Task: estimate the HSE06 result for Ni on Ga's site in Ga2TeS2 (I41md).
Answer: acceptor ionization energy (−/0) 0.49 eV, charge-state transition level (−/0) under the CBM 2.53 eV, charge-state transition level (2−/−) referenced to the VBM 2.52 eV and charge-state transition level (2−/−) under the CBM 0.49 eV

Task: estimate the r²SCAN result for a self-trapped hole in Sr2TaN3 (Cmc21).
Answer: E_trap 0.15 eV, Et − Ev 0.56 eV and lattice deformation energy 0.41 eV